Calculations on the (0001) surface of GaSiS (space group No. 166) with r2SCAN+rVV10 yield an ionization energy of 5.59 eV.
With the study of a defect (r2SCAN+rVV10, against HSE06's band edges), we obtain for P replacing S (PS) in As2S15 (space group No. 15) a defect formation enthalpy at mid-gap E_F under the growth conditions most favourable to the defect of 1.65 eV.
Calculations on gamma-sodium metaaluminate with r2SCAN yield an enthalpy of formation of -2.83 eV per atom. In experiments on NaAlO2 (Pna21), the formation enthalpy is -1137.3 kJ/mol (298 K).
With HSE06, we obtain for TlY2BiO7 (space group No. 5) a calculated minimum direct energy gap of 2.34 eV.